Simulation summary

Zn2Ba2AsSbF2 in P4mm by DFT (LDA) -> mean atomic volume 21.3 Å³ per atom
In3Al3NP5 in P3m1 by DFT-r2SCAN -> mean atomic volume 21.3 Å³ per atom
intermetallic LaYAg2 in P4/mmm by DFT-HSE06 -> electronic DOS in a window of about ±0.2 eV centered on the Fermi energy 0.620 states/eV per atom, Fermi-surface average of v_F 5.518 10⁵ m/s
LiIrS2 (lithium iridium sulfide) in P-3m1 by PET-MAD-S 1.6 (machine-learned potential) -> G_Hill 45.60 GPa, Young's modulus (Voigt–Reuss–Hill average) 114.7 GPa, C11 179.4 GPa, C12 55.05 GPa, C13 43.22 GPa, C33 100.5 GPa
Zr4AsO2S in P-6m2 by MACE-MPA-0 (machine-learned potential) -> mean atomic volume 16.1 Å³ per atom
L12 AlTi3 by WC (remark: doubtful) -> Fermi-surface average of v_F 1.698 10⁵ m/s
KCaAs (potassium calcium arsenide) in P4/nmm by DFT-PBEsol (remark: without LO-TO splitting) -> highest-frequency Γ mode without LO–TO splitting 228 cm^-1
Mg2AuAs (magnesium gold arsenide) in Fm-3m by MACE-MPA-0 (machine-learned potential) -> mean atomic volume 19.0 Å³ per atom